Calculated properties

| compound | space group | method | result | experiment |
|---|---|---|---|---|
| Cs2KMgCl5 | Pmm2 | r2SCAN+rVV10 | volumetric mass density 2.95 g cm⁻³; ΔE vs. competing phases 38 meV atom⁻¹; cohesive energy 3.50 eV atom⁻¹ | - |
| LaAuO3 | Pbcm, No. 57 | r²SCAN | volumetric mass density 8.43 g cm⁻³; cohesive energy 5.27 eV atom⁻¹ | - |
| calcium arsenide | P-4m2, No. 115 | r2SCAN+rVV10 | volumetric mass density 3.23 g cm⁻³; ΔE vs. competing phases 82 meV atom⁻¹; cohesive energy 3.85 eV atom⁻¹ | Ca3As2 (phase not stated): density = 3.03 g/cm³ |
| Heusler Co2FeGa | - | GGA-PBE | volumetric mass density 8.64 g cm⁻³; ΔE vs. competing phases -62 meV atom⁻¹; cohesive energy 4.62 eV atom⁻¹; N(EF) 0.26 per eV per atom | - |